## amorphous InGaZnO₄ quenched at 270 K/ps, Zn atom (neighbours O at 1.88, 1.95 and 2.05 Å; H at 1.75 Å; nearest metal Zn at 2.62 Å; 1.75 Å from the defect) at an O vacancy holding two H (charge 0; as two H on metals; the missing O was bonded to 1 In, 1 Ga and 2 Zn; nearest metals Ga at 1.8 Å, Zn at 2.0 Å, In at 2.2 Å, Zn at 2.3 Å and In at 3.6 Å)
r2SCAN results
remark: not checked against measurements; a learned potential made the glass; with the core hole its sign may differ
Zn 1s binding energy shift in the initial-state approximation, relative to the Zn mean in the pristine film: 0.53 eV
ΔEB(Zn 1s, initial state) with respect to the same site in the defect-free cell: 0.49 eV